First-principles data

LaVGe in P4/nmm; r2SCAN; average La Bader charge: 1.10 e; average V Bader charge: 0.65 e; average Ge Bader charge: -1.74 e